Relaxed structures from a DFT study of the etch step (*C)2(*CH)CH + H2O(g) → (*C)2CH(OH) + *CH2 (H2O breaking the C-C dimer bond) on diamond(100)-(2×1), with one H on each dimer atom

They can include metastable forms, forms that only their symmetry keeps from distorting, and reference structures, such as a clean host or a free molecule. Many lattices were held, and may come from another functional. Learned potentials proposed many of the starting structures, and made any amorphous part.

A slab (128 C, 34 H and 1 O atoms), relaxed in r2SCAN+rVV10 with the first 64 atoms held:
163
Lattice="10.0616 0 0 0 10.0616 0 0 0 25" pbc="T T F"
H 0 0.053 6.001
H 2.515 0.054 6
H 5.031 0.055 6
H 7.546 0.054 6
H 0 2.539 6.028
H 2.516 2.54 6.028
H 5.031 2.541 6.029
H 7.546 2.54 6.028
H 0 5.085 6
H 2.516 5.085 6
H 5.031 5.085 6.001
H 7.546 5.085 6
H 0 7.57 6.028
H 2.517 7.57 6.029
H 5.031 7.57 6.028
H 7.544 7.57 6.029
C 0 0.473 7.012
C 2.515 0.473 7.011
C 5.031 0.474 7.012
C 7.546 0.473 7.011
C 0 2.096 7.029
C 2.515 2.097 7.029
C 5.031 2.097 7.03
C 7.546 2.097 7.029
C 0 5.504 7.012
C 2.515 5.504 7.012
C 5.031 5.504 7.012
C 7.546 5.504 7.012
C 0 7.127 7.03
C 2.516 7.127 7.03
C 5.031 7.127 7.029
C 7.546 7.127 7.03
C 1.258 0.11 7.818
C 3.773 0.11 7.818
C 6.288 0.11 7.818
C 8.804 0.11 7.818
C 1.258 2.446 7.843
C 3.773 2.446 7.844
C 6.289 2.446 7.844
C 8.804 2.446 7.843
C 1.258 5.141 7.818
C 3.773 5.141 7.819
C 6.288 5.141 7.819
C 8.804 5.141 7.818
C 1.258 7.477 7.843
C 3.774 7.477 7.843
C 6.288 7.477 7.843
C 8.804 7.477 7.843
C 1.258 3.808 8.638
C 3.773 3.808 8.638
C 6.289 3.808 8.638
C 8.804 3.808 8.638
C 1.258 8.839 8.638
C 3.773 8.839 8.638
C 6.288 8.839 8.638
C 8.804 8.839 8.638
C 1.258 1.258 8.823
C 3.773 1.258 8.823
C 6.288 1.258 8.823
C 8.804 1.258 8.823
C 1.258 6.289 8.823
C 3.773 6.289 8.824
C 6.288 6.289 8.824
C 8.804 6.289 8.823
C 0 3.809 9.563
C 2.515 3.809 9.564
C 5.031 3.809 9.564
C 7.546 3.809 9.563
C 0 8.84 9.563
C 2.516 8.84 9.563
C 5.031 8.84 9.563
C 7.546 8.84 9.563
C 0 1.261 9.675
C 2.515 1.261 9.675
C 5.031 1.261 9.675
C 7.546 1.261 9.675
C 0 6.292 9.675
C 2.516 6.292 9.675
C 5.031 6.291 9.675
C 7.546 6.292 9.675
C 0 2.556 10.457
C 2.515 2.556 10.457
C 5.031 2.556 10.457
C 7.546 2.556 10.457
C 0 7.587 10.456
C 2.516 7.587 10.456
C 5.03 7.587 10.456
C 7.546 7.587 10.456
C 0 0.009 10.568
C 2.515 0.009 10.568
C 5.031 0.009 10.569
C 7.546 0.009 10.568
C 0 5.04 10.569
C 2.515 5.04 10.569
C 5.031 5.039 10.569
C 7.546 5.04 10.569
C 1.258 2.559 11.308
C 3.773 2.559 11.308
C 6.289 2.559 11.308
C 8.804 2.559 11.308
C 1.258 7.59 11.307
C 3.773 7.59 11.308
C 6.288 7.59 11.308
C 8.804 7.59 11.308
C 1.258 0.01 11.494
C 3.773 0.01 11.494
C 6.288 0.01 11.494
C 8.804 0.01 11.493
C 1.258 5.04 11.495
C 3.773 5.04 11.495
C 6.289 5.04 11.494
C 8.804 5.04 11.494
C 1.258 1.371 12.289
C 3.773 1.372 12.289
C 6.289 1.372 12.29
C 8.804 1.372 12.289
C 1.258 3.707 12.313
C 3.773 3.708 12.313
C 6.289 3.707 12.313
C 8.804 3.707 12.313
C 1.258 6.403 12.288
C 3.773 6.403 12.289
C 6.287 6.403 12.288
C 8.805 6.403 12.289
C 1.258 8.739 12.311
C 3.773 8.739 12.313
C 6.288 8.739 12.311
C 8.805 8.74 12.311
C 0 1.722 13.103
C 2.515 1.723 13.103
C 5.031 1.723 13.103
C 7.547 1.722 13.103
C 0 3.344 13.12
C 2.515 3.345 13.12
C 5.031 3.345 13.12
C 7.546 3.345 13.12
C 0.001 6.755 13.102
C 2.515 6.754 13.103
C 5.03 6.754 13.102
C 7.546 6.755 13.1
C 0.001 8.38 13.119
C 2.515 8.377 13.119
C 5.031 8.377 13.119
C 7.546 8.381 13.118
H -0.001 1.279 14.107
H 2.515 1.281 14.107
H 5.031 1.281 14.107
H 7.549 1.28 14.107
H 0.001 3.763 14.133
H 2.515 3.765 14.133
H 5.03 3.765 14.132
H 7.547 3.764 14.134
H 0.008 6.312 14.106
H 2.515 6.313 14.107
H 5.029 6.312 14.106
H 7.538 6.298 14.101
H 0.007 8.801 14.13
H 2.511 8.796 14.132
H 5.031 8.798 14.131
H 7.541 8.813 14.126
H 8.652 7.521 15.503
O 8.976 7.901 16.328
H 8.652 7.306 17.011

A slab (128 C, 34 H and 1 O atoms), relaxed in r2SCAN+rVV10 with the first 64 atoms held:
163
Lattice="10.0616 0 0 0 10.0616 0 0 0 25" pbc="T T F"
H 0 0.053 6.001
H 2.515 0.054 6
H 5.031 0.055 6
H 7.546 0.054 6
H 0 2.539 6.028
H 2.516 2.54 6.028
H 5.031 2.541 6.029
H 7.546 2.54 6.028
H 0 5.085 6
H 2.516 5.085 6
H 5.031 5.085 6.001
H 7.546 5.085 6
H 0 7.57 6.028
H 2.517 7.57 6.029
H 5.031 7.57 6.028
H 7.544 7.57 6.029
C 0 0.473 7.012
C 2.515 0.473 7.011
C 5.031 0.474 7.012
C 7.546 0.473 7.011
C 0 2.096 7.029
C 2.515 2.097 7.029
C 5.031 2.097 7.03
C 7.546 2.097 7.029
C 0 5.504 7.012
C 2.515 5.504 7.012
C 5.031 5.504 7.012
C 7.546 5.504 7.012
C 0 7.127 7.03
C 2.516 7.127 7.03
C 5.031 7.127 7.029
C 7.546 7.127 7.03
C 1.258 0.11 7.818
C 3.773 0.11 7.818
C 6.288 0.11 7.818
C 8.804 0.11 7.818
C 1.258 2.446 7.843
C 3.773 2.446 7.844
C 6.289 2.446 7.844
C 8.804 2.446 7.843
C 1.258 5.141 7.818
C 3.773 5.141 7.819
C 6.288 5.141 7.819
C 8.804 5.141 7.818
C 1.258 7.477 7.843
C 3.774 7.477 7.843
C 6.288 7.477 7.843
C 8.804 7.477 7.843
C 1.258 3.808 8.638
C 3.773 3.808 8.638
C 6.289 3.808 8.638
C 8.804 3.808 8.638
C 1.258 8.839 8.638
C 3.773 8.839 8.638
C 6.288 8.839 8.638
C 8.804 8.839 8.638
C 1.258 1.258 8.823
C 3.773 1.258 8.823
C 6.288 1.258 8.823
C 8.804 1.258 8.823
C 1.258 6.289 8.823
C 3.773 6.289 8.824
C 6.288 6.289 8.824
C 8.804 6.289 8.823
C 0.005 3.808 9.556
C 2.515 3.809 9.563
C 5.026 3.808 9.556
C 7.546 3.809 9.557
C 2.516 8.838 9.564
C 5.035 8.837 9.57
C 7.546 8.837 9.569
C 10.057 8.837 9.57
C 0.004 1.262 9.67
C 2.515 1.26 9.675
C 5.027 1.262 9.67
C 7.546 1.261 9.672
C 2.516 6.292 9.675
C 5.035 6.295 9.681
C 7.546 6.294 9.679
C 10.057 6.295 9.68
C 0.005 2.556 10.449
C 5.026 2.556 10.449
C 7.546 2.557 10.449
C 2.515 2.556 10.455
C 2.516 7.586 10.459
C 5.046 7.587 10.483
C 7.546 7.586 10.48
C 10.046 7.587 10.483
C 0.006 0.012 10.561
C 2.515 0.007 10.57
C 5.025 0.012 10.561
C 7.546 0.009 10.563
C 0.007 5.032 10.554
C 2.515 5.039 10.568
C 5.024 5.032 10.555
C 7.546 5.035 10.555
C 1.259 2.559 11.305
C 3.772 2.559 11.305
C 6.283 2.562 11.295
C 8.809 2.562 11.295
C 1.255 7.587 11.314
C 3.776 7.587 11.315
C 6.329 7.586 11.369
C 8.763 7.586 11.368
C 1.259 0.008 11.495
C 3.772 0.008 11.495
C 6.267 0.019 11.474
C 8.825 0.019 11.474
C 1.26 5.039 11.49
C 3.771 5.039 11.49
C 6.267 5.028 11.463
C 8.825 5.028 11.463
C 1.259 1.372 12.288
C 3.772 1.372 12.288
C 6.28 1.383 12.274
C 8.813 1.382 12.274
C 1.259 3.708 12.308
C 3.772 3.708 12.308
C 6.28 3.711 12.291
C 8.812 3.711 12.291
C 6.291 6.349 12.298
C 8.802 6.349 12.297
C 1.257 6.398 12.291
C 3.774 6.398 12.292
C 1.257 8.734 12.318
C 3.774 8.734 12.318
C 6.286 8.775 12.346
C 8.806 8.775 12.345
C 0 1.729 13.097
C 2.516 1.724 13.102
C 5.03 1.728 13.097
C 7.546 1.77 13.074
C 2.515 3.347 13.117
C 7.546 3.345 13.082
C 0 3.351 13.111
C 5.031 3.35 13.111
C 2.515 6.749 13.104
C 5.033 6.739 13.109
C 10.059 6.738 13.109
C 0.003 8.371 13.134
C 2.515 8.372 13.122
C 5.028 8.371 13.135
C 7.546 6.274 13.155
C 7.545 8.99 13.213
H 7.546 10.036 13.377
H 7.546 5.339 13.697
H 7.55 6.987 13.955
H 2.516 1.283 14.106
H 5.038 1.282 14.1
H 10.055 1.285 14.102
H 7.544 1.428 14.118
H 7.546 3.699 14.116
H 2.515 3.769 14.129
H 5.038 3.776 14.122
H 10.055 3.777 14.121
H 0.01 6.307 14.116
H 2.516 6.307 14.108
H 5.02 6.309 14.118
H 2.516 8.79 14.136
H 0.027 8.769 14.153
H 5.005 8.769 14.154
O 7.537 8.538 14.595
H 7.617 9.332 15.134

A slab (128 C, 34 H and 1 O atoms), relaxed in r2SCAN+rVV10 with the first 64 atoms held:
163
Lattice="10.0616 0 0 0 10.0616 0 0 0 25" pbc="T T F"
H 0 0.053 6.001
H 2.515 0.054 6
H 5.031 0.055 6
H 7.546 0.054 6
H 0 2.539 6.028
H 2.516 2.54 6.028
H 5.031 2.541 6.029
H 7.546 2.54 6.028
H 0 5.085 6
H 2.516 5.085 6
H 5.031 5.085 6.001
H 7.546 5.085 6
H 0 7.57 6.028
H 2.517 7.57 6.029
H 5.031 7.57 6.028
H 7.544 7.57 6.029
C 0 0.473 7.012
C 2.515 0.473 7.011
C 5.031 0.474 7.012
C 7.546 0.473 7.011
C 0 2.096 7.029
C 2.515 2.097 7.029
C 5.031 2.097 7.03
C 7.546 2.097 7.029
C 0 5.504 7.012
C 2.515 5.504 7.012
C 5.031 5.504 7.012
C 7.546 5.504 7.012
C 0 7.127 7.03
C 2.516 7.127 7.03
C 5.031 7.127 7.029
C 7.546 7.127 7.03
C 1.258 0.11 7.818
C 3.773 0.11 7.818
C 6.288 0.11 7.818
C 8.804 0.11 7.818
C 1.258 2.446 7.843
C 3.773 2.446 7.844
C 6.289 2.446 7.844
C 8.804 2.446 7.843
C 1.258 5.141 7.818
C 3.773 5.141 7.819
C 6.288 5.141 7.819
C 8.804 5.141 7.818
C 1.258 7.477 7.843
C 3.774 7.477 7.843
C 6.288 7.477 7.843
C 8.804 7.477 7.843
C 1.258 3.808 8.638
C 3.773 3.808 8.638
C 6.289 3.808 8.638
C 8.804 3.808 8.638
C 1.258 8.839 8.638
C 3.773 8.839 8.638
C 6.288 8.839 8.638
C 8.804 8.839 8.638
C 1.258 1.258 8.823
C 3.773 1.258 8.823
C 6.288 1.258 8.823
C 8.804 1.258 8.823
C 1.258 6.289 8.823
C 3.773 6.289 8.824
C 6.288 6.289 8.824
C 8.804 6.289 8.823
C 0 3.809 9.563
C 2.515 3.809 9.563
C 5.031 3.809 9.564
C 7.546 3.809 9.564
C 0 8.84 9.563
C 2.516 8.84 9.563
C 5.031 8.84 9.563
C 7.546 8.84 9.563
C 0 1.261 9.675
C 2.515 1.261 9.675
C 5.031 1.261 9.675
C 7.546 1.261 9.675
C 0 6.292 9.675
C 2.515 6.292 9.675
C 5.031 6.292 9.676
C 7.546 6.292 9.675
C 0 2.556 10.457
C 2.515 2.556 10.456
C 5.031 2.556 10.457
C 7.546 2.556 10.457
C 0 7.587 10.456
C 2.515 7.587 10.456
C 5.031 7.587 10.457
C 7.546 7.587 10.456
C 0 0.009 10.569
C 2.515 0.009 10.568
C 5.031 0.009 10.569
C 7.546 0.009 10.569
C 0 5.04 10.569
C 2.515 5.04 10.569
C 5.031 5.04 10.569
C 7.546 5.04 10.569
C 1.258 2.559 11.308
C 3.773 2.558 11.308
C 6.289 2.558 11.309
C 8.804 2.559 11.308
C 1.258 7.59 11.308
C 3.773 7.59 11.308
C 6.288 7.591 11.308
C 8.804 7.59 11.308
C 1.258 0.01 11.494
C 3.773 0.01 11.494
C 6.289 0.01 11.494
C 8.804 0.01 11.494
C 1.258 5.04 11.494
C 3.773 5.04 11.495
C 6.289 5.04 11.495
C 8.804 5.04 11.494
C 1.258 1.372 12.289
C 3.773 1.371 12.289
C 6.289 1.371 12.289
C 8.804 1.371 12.289
C 1.258 3.708 12.313
C 3.773 3.707 12.313
C 6.289 3.707 12.313
C 8.804 3.707 12.313
C 1.258 6.403 12.288
C 3.772 6.402 12.289
C 6.289 6.403 12.289
C 8.805 6.402 12.289
C 1.258 8.739 12.313
C 3.773 8.739 12.311
C 6.288 8.74 12.312
C 8.804 8.739 12.311
C 0 1.723 13.103
C 2.516 1.722 13.103
C 5.031 1.721 13.104
C 7.546 1.722 13.104
C 0 3.345 13.119
C 2.516 3.345 13.119
C 5.031 3.344 13.119
C 7.546 3.344 13.119
C 0.001 6.754 13.102
C 2.515 6.754 13.102
C 5.031 6.756 13.101
C 7.546 6.756 13.101
C 0 8.377 13.12
C 2.516 8.377 13.119
C 5.03 8.381 13.119
C 7.547 8.38 13.119
H 0 1.281 14.107
H 2.516 1.281 14.107
H 5.032 1.279 14.107
H 7.544 1.279 14.108
H 0.001 3.766 14.131
H 2.516 3.765 14.132
H 5.03 3.764 14.133
H 7.547 3.765 14.133
H 0.004 6.31 14.105
H 2.511 6.31 14.105
H 5.025 6.307 14.105
H 7.551 6.306 14.104
H 2.521 8.796 14.133
H 5.026 8.807 14.128
H 7.551 8.807 14.128
H 10.059 8.796 14.133
H 6.276 7.65 15.69
O 6.239 8.339 16.363
H 6.168 7.863 17.195

A slab (128 C, 34 H and 1 O atoms), relaxed in r2SCAN+rVV10 with the first 64 atoms held:
163
Lattice="10.0616 0 0 0 10.0616 0 0 0 25" pbc="T T F"
H 0 0.053 6.001
H 2.515 0.054 6
H 5.031 0.055 6
H 7.546 0.054 6
H 0 2.539 6.028
H 2.516 2.54 6.028
H 5.031 2.541 6.029
H 7.546 2.54 6.028
H 0 5.085 6
H 2.516 5.085 6
H 5.031 5.085 6.001
H 7.546 5.085 6
H 0 7.57 6.028
H 2.517 7.57 6.029
H 5.031 7.57 6.028
H 7.544 7.57 6.029
C 0 0.473 7.012
C 2.515 0.473 7.011
C 5.031 0.474 7.012
C 7.546 0.473 7.011
C 0 2.096 7.029
C 2.515 2.097 7.029
C 5.031 2.097 7.03
C 7.546 2.097 7.029
C 0 5.504 7.012
C 2.515 5.504 7.012
C 5.031 5.504 7.012
C 7.546 5.504 7.012
C 0 7.127 7.03
C 2.516 7.127 7.03
C 5.031 7.127 7.029
C 7.546 7.127 7.03
C 1.258 0.11 7.818
C 3.773 0.11 7.818
C 6.288 0.11 7.818
C 8.804 0.11 7.818
C 1.258 2.446 7.843
C 3.773 2.446 7.844
C 6.289 2.446 7.844
C 8.804 2.446 7.843
C 1.258 5.141 7.818
C 3.773 5.141 7.819
C 6.288 5.141 7.819
C 8.804 5.141 7.818
C 1.258 7.477 7.843
C 3.774 7.477 7.843
C 6.288 7.477 7.843
C 8.804 7.477 7.843
C 1.258 3.808 8.638
C 3.773 3.808 8.638
C 6.289 3.808 8.638
C 8.804 3.808 8.638
C 1.258 8.839 8.638
C 3.773 8.839 8.638
C 6.288 8.839 8.638
C 8.804 8.839 8.638
C 1.258 1.258 8.823
C 3.773 1.258 8.823
C 6.288 1.258 8.823
C 8.804 1.258 8.823
C 1.258 6.289 8.823
C 3.773 6.289 8.824
C 6.288 6.289 8.824
C 8.804 6.289 8.823
C 0 3.809 9.563
C 2.515 3.809 9.563
C 5.031 3.809 9.564
C 7.546 3.809 9.563
C 0 8.84 9.563
C 2.516 8.84 9.563
C 5.031 8.84 9.563
C 7.546 8.84 9.563
C 0 1.261 9.675
C 2.515 1.261 9.675
C 5.031 1.261 9.675
C 7.546 1.261 9.675
C 0 6.292 9.675
C 2.516 6.292 9.675
C 5.031 6.292 9.676
C 7.546 6.292 9.675
C 0 2.556 10.457
C 2.515 2.556 10.456
C 5.031 2.556 10.457
C 7.546 2.556 10.457
C 0 7.587 10.456
C 2.516 7.587 10.456
C 5.031 7.587 10.457
C 7.546 7.587 10.456
C 0 0.009 10.569
C 2.515 0.009 10.569
C 5.031 0.009 10.569
C 7.546 0.009 10.569
C 0 5.04 10.569
C 2.515 5.04 10.569
C 5.031 5.04 10.569
C 7.546 5.04 10.569
C 1.258 2.559 11.308
C 3.773 2.559 11.308
C 6.289 2.559 11.308
C 8.804 2.559 11.308
C 1.258 7.59 11.307
C 3.773 7.59 11.308
C 6.289 7.59 11.308
C 8.804 7.59 11.308
C 1.258 0.01 11.494
C 3.773 0.01 11.494
C 6.289 0.01 11.494
C 8.804 0.01 11.494
C 1.258 5.04 11.494
C 3.773 5.04 11.495
C 6.289 5.04 11.494
C 8.804 5.04 11.494
C 1.258 1.371 12.289
C 3.773 1.372 12.289
C 6.289 1.372 12.289
C 8.804 1.372 12.289
C 1.258 3.708 12.313
C 3.773 3.708 12.313
C 6.288 3.708 12.313
C 8.804 3.708 12.313
C 1.258 6.403 12.288
C 3.772 6.403 12.289
C 6.288 6.402 12.289
C 8.805 6.402 12.288
C 1.258 8.738 12.311
C 3.773 8.739 12.313
C 6.288 8.739 12.312
C 8.805 8.739 12.312
C 0 1.722 13.103
C 2.515 1.723 13.103
C 5.031 1.723 13.103
C 7.547 1.723 13.103
C 0 3.345 13.119
C 2.515 3.345 13.119
C 5.031 3.345 13.119
C 7.546 3.345 13.119
C 0.001 6.754 13.102
C 2.515 6.755 13.103
C 5.03 6.754 13.103
C 7.547 6.753 13.1
C 0.001 8.378 13.12
C 2.515 8.377 13.119
C 5.03 8.377 13.119
C 7.546 8.38 13.118
H 0.001 1.28 14.107
H 2.515 1.281 14.107
H 5.03 1.281 14.107
H 7.547 1.283 14.107
H 0.001 3.766 14.132
H 2.515 3.766 14.132
H 5.03 3.766 14.132
H 7.547 3.765 14.133
H 0.009 6.311 14.105
H 2.511 6.315 14.108
H 5.028 6.311 14.106
H 7.54 6.294 14.1
H 0.006 8.797 14.132
H 2.512 8.796 14.132
H 5.03 8.798 14.132
H 7.543 8.813 14.127
H 8.607 7.481 15.513
O 9.067 7.726 16.324
H 8.493 7.413 17.029

A slab (128 C, 34 H and 1 O atoms), relaxed in r2SCAN+rVV10 with the first 64 atoms held:
163
Lattice="10.0616 0 0 0 10.0616 0 0 0 22.5" pbc="T T F"
H 0 0.053 6
H 2.515 0.054 6
H 5.031 0.055 6
H 7.546 0.054 6
H 0 2.539 6.028
H 2.516 2.54 6.028
H 5.031 2.541 6.029
H 7.546 2.54 6.028
H 0 5.085 6
H 2.516 5.085 6
H 5.031 5.085 6.001
H 7.546 5.085 6
H 0 7.57 6.028
H 2.517 7.57 6.029
H 5.031 7.57 6.028
H 7.544 7.57 6.029
C 0 0.473 7.012
C 2.515 0.473 7.012
C 5.031 0.474 7.012
C 7.546 0.473 7.012
C 0 2.096 7.029
C 2.515 2.097 7.029
C 5.031 2.097 7.03
C 7.546 2.097 7.029
C 0 5.504 7.012
C 2.515 5.504 7.012
C 5.031 5.504 7.012
C 7.546 5.504 7.012
C 0 7.127 7.03
C 2.516 7.127 7.03
C 5.031 7.127 7.029
C 7.546 7.127 7.03
C 1.258 0.11 7.818
C 3.773 0.11 7.818
C 6.288 0.11 7.818
C 8.804 0.11 7.818
C 1.258 2.446 7.843
C 3.773 2.446 7.844
C 6.289 2.446 7.844
C 8.804 2.446 7.843
C 1.258 5.141 7.818
C 3.773 5.141 7.819
C 6.288 5.141 7.819
C 8.804 5.141 7.818
C 1.258 7.477 7.843
C 3.774 7.477 7.843
C 6.288 7.477 7.843
C 8.804 7.477 7.843
C 1.258 3.808 8.638
C 3.773 3.808 8.638
C 6.289 3.808 8.638
C 8.804 3.808 8.638
C 1.258 8.839 8.638
C 3.773 8.839 8.638
C 6.288 8.839 8.638
C 8.804 8.839 8.638
C 1.258 1.258 8.823
C 3.773 1.258 8.823
C 6.288 1.258 8.823
C 8.804 1.258 8.823
C 1.258 6.289 8.823
C 3.773 6.289 8.824
C 6.288 6.289 8.824
C 8.804 6.289 8.823
C 0.005 3.808 9.555
C 2.515 3.809 9.562
C 5.026 3.808 9.556
C 7.546 3.809 9.557
C 2.516 8.838 9.564
C 5.036 8.837 9.57
C 7.546 8.837 9.57
C 10.057 8.837 9.57
C 0.004 1.262 9.669
C 2.515 1.26 9.675
C 5.027 1.262 9.67
C 7.546 1.261 9.671
C 2.515 6.292 9.675
C 5.035 6.294 9.681
C 7.546 6.293 9.679
C 10.057 6.295 9.68
C 0.005 2.556 10.448
C 5.026 2.556 10.449
C 7.546 2.557 10.449
C 2.515 2.556 10.454
C 2.516 7.586 10.458
C 5.046 7.587 10.483
C 7.546 7.586 10.48
C 10.046 7.587 10.483
C 0.006 0.012 10.56
C 2.515 0.007 10.569
C 5.025 0.012 10.56
C 7.546 0.009 10.563
C 0.006 5.032 10.554
C 2.515 5.039 10.567
C 5.025 5.032 10.555
C 7.546 5.034 10.556
C 1.259 2.558 11.304
C 3.772 2.558 11.304
C 6.283 2.562 11.295
C 8.809 2.562 11.295
C 1.255 7.587 11.314
C 3.776 7.587 11.314
C 6.329 7.585 11.369
C 8.763 7.585 11.369
C 1.258 0.008 11.494
C 3.772 0.008 11.494
C 6.268 0.019 11.473
C 8.825 0.019 11.473
C 1.26 5.039 11.489
C 3.771 5.039 11.489
C 6.268 5.028 11.464
C 8.825 5.028 11.464
C 1.259 1.371 12.287
C 3.772 1.371 12.287
C 6.28 1.382 12.274
C 8.813 1.382 12.274
C 1.26 3.708 12.308
C 3.772 3.708 12.308
C 6.281 3.711 12.292
C 8.812 3.711 12.292
C 6.291 6.349 12.299
C 8.802 6.349 12.299
C 1.257 6.398 12.291
C 3.774 6.398 12.291
C 1.257 8.734 12.317
C 3.774 8.734 12.317
C 6.286 8.775 12.345
C 8.807 8.775 12.345
C 0.001 1.727 13.096
C 2.515 1.723 13.1
C 5.03 1.727 13.096
C 7.546 1.768 13.075
C 0 3.349 13.11
C 2.516 3.346 13.115
C 5.031 3.349 13.11
C 7.546 3.344 13.084
C 2.515 6.749 13.103
C 5.033 6.738 13.108
C 10.06 6.738 13.108
C 0.003 8.371 13.135
C 2.516 8.372 13.121
C 5.028 8.371 13.134
C 7.546 6.272 13.157
C 7.546 8.989 13.212
H 7.546 10.035 13.376
H 7.546 5.336 13.697
H 7.546 6.984 13.958
H 2.515 1.282 14.105
H 5.037 1.283 14.1
H 10.057 1.283 14.1
H 7.547 1.427 14.119
H 7.546 3.697 14.118
H 2.516 3.768 14.128
H 5.036 3.774 14.121
H 10.057 3.775 14.121
H 0.012 6.308 14.117
H 2.515 6.308 14.108
H 5.019 6.308 14.117
H 2.515 8.79 14.135
H 0.027 8.768 14.154
H 5.005 8.768 14.154
O 7.546 8.537 14.595
H 7.547 9.334 15.135
